Within ωB97M(2)//PBE0-D3(BJ), the gas-phase reaction Al(EtCp)Cl2 → Al(CH3)Cl2 + cyclo[C(CH2)CHCHCHCH] (remark: the same calculation in ωB97M-V missed its lab check on main-group barriers; a bond opens before this saddle, over an unknown barrier) is found to have an activation enthalpy at 298 K (one step) of 218.3 kJ/mol.